- Rb2ZnGeSe4 (No. 121): r²SCAN+rVV10 B0 28 GPa
- La3Ni2Ge7 (No. 65): r²SCAN B0 90 GPa
- NiRh4 (No. 87): r²SCAN B0 259 GPa
- Sr3Pd2Au2Ge4 (No. 71): r²SCAN B0 72 GPa
- SrPd3CuB (No. 191): r²SCAN B0 120 GPa
- Y3AgIn2 (No. 123): r²SCAN B0 65 GPa
- Y2MnCo2 (No. 71): r²SCAN B0 82 GPa
- LaBN2 (No. 167): r²SCAN B0 144 GPa
- Ru6AlSi5 (Immm): r²SCAN B0 272 GPa
- Hf3ZrAs4 (P3m1): r²SCAN B0 133 GPa
- AgInZrTe3 (No. 11): r²SCAN+rVV10 B0 32 GPa
- Y2RuIr3Ga4 (No. 115): r²SCAN B0 145 GPa
- MnInGaS4 (No. 160): r²SCAN+rVV10 B0 48 GPa
- ZrCuAl2 (No. 166): r²SCAN B0 129 GPa
- Ti4NbGa3 (No. 139): r²SCAN B0 133 GPa
- Mg2V2O7 (No. 15): r²SCAN B0 59 GPa